Simulation summary

Crystal & Space group & Functional & Mixing energy relative to MgZnO$_2$ and MgCdO$_2$ in the Pm structure [meV per atom] \\
\hline
Mg$_3$ZnCd$_2$O$_6$ & Pm, #6 & DFT-PBEsol & 0.381 \\